r2SCAN predicts that NiCuZn5 in P4/mmm has a mean Ni Bader volume of 13.5 Å^3, a mean Cu Bader volume of 14.5 Å^3 and a mean Zn Bader volume of 13.7 Å^3.
r2SCAN+U predicts that MnHfTaO6 in P42nm has a mean Mn Bader volume of 7.8 Å^3, a mean Hf Bader volume of 10.0 Å^3, a mean Ta Bader volume of 9.1 Å^3 and a mean O Bader volume of 13.0 Å^3.
r2SCAN gives ordered Ag3In0.2Al0.8 in P4/mmm a mean Ag Bader volume of 18.2 Å^3, a mean In Bader volume of 18.2 Å^3 and a mean Al Bader volume of 12.0 Å^3.
r2SCAN+rVV10 gives C30H22Fe2N4O4 in P-1 a mean N Bader volume of 15.5 Å^3, a mean H Bader volume of 6.4 Å^3, a mean Fe Bader volume of 10.2 Å^3, a mean C Bader volume of 9.8 Å^3 and a mean O Bader volume of 18.4 Å^3.
r2SCAN gives La2Ni2Ga in C2/c a mean La Bader volume of 22.6 Å^3, a mean Ni Bader volume of 17.9 Å^3 and a mean Ga Bader volume of 21.3 Å^3.
r2SCAN gives La2Cu3Si in Fmmm a mean La Bader volume of 22.7 Å^3, a mean Cu Bader volume of 19.4 Å^3 and a mean Si Bader volume of 23.8 Å^3.
r2SCAN gives V2Pt9Au in P4/mmm a mean V Bader volume of 9.0 Å^3, a mean Pt Bader volume of 16.4 Å^3 and a mean Au Bader volume of 16.0 Å^3.
r2SCAN+rVV10 gives RbAg3TiSe4 in P-43m a mean Rb Bader volume of 30.4 Å^3, a mean Ag Bader volume of 26.0 Å^3, a mean Ti Bader volume of 10.7 Å^3 and a mean Se Bader volume of 35.8 Å^3.
r2SCAN+rVV10 gives BaLaAgS3 in Pnma a mean Ag Bader volume of 19.1 Å^3, a mean Ba Bader volume of 25.7 Å^3, a mean La Bader volume of 21.4 Å^3 and a mean S Bader volume of 27.8 Å^3.
r2SCAN+rVV10 predicts that CaPb2I6 in R-3m has a mean Ca Bader volume of 14.7 Å^3, a mean Pb Bader volume of 26.6 Å^3 and a mean I Bader volume of 50.7 Å^3.
r2SCAN predicts that Mn (manganese) in I-43m has a mean Mn Bader volume of 14.3 Å^3.
r2SCAN+rVV10 predicts that K3Ce2NpSe6 in C2/m has a mean K Bader volume of 21.6 Å^3, a mean Ce Bader volume of 21.5 Å^3, a mean Np Bader volume of 22.5 Å^3 and a mean Se Bader volume of 39.9 Å^3.
r2SCAN+rVV10 gives ordered Na0.5Li0.5AgI2 in I-4 a mean Na Bader volume of 11.0 Å^3, a mean Li Bader volume of 4.1 Å^3, a mean Ag Bader volume of 25.8 Å^3 and a mean I Bader volume of 53.9 Å^3.
r2SCAN+rVV10 gives RbAgScCl6 in C2 a mean Rb Bader volume of 28.8 Å^3, a mean Ag Bader volume of 17.0 Å^3, a mean Sc Bader volume of 9.7 Å^3 and a mean Cl Bader volume of 32.9 Å^3.
r2SCAN+rVV10 predicts that ordered Mg0.5Zn0.5Te in Pmn21 has a mean Mg Bader volume of 7.5 Å^3, a mean Zn Bader volume of 17.2 Å^3 and a mean Te Bader volume of 49.1 Å^3.
r2SCAN gives Na6Cd7S10 in Cm a mean Na Bader volume of 9.8 Å^3, a mean Cd Bader volume of 20.6 Å^3 and a mean S Bader volume of 33.9 Å^3.